Calculated properties

compound; symmetry; theory; average volume per atom [Å³ per atom]
hexagonal IrLaP; P6_3/mmc; PBEsol; 20
tetragonal Zn4Cu2Mg; I4/mmm; PET-OMAD-S (machine-learned potential); 14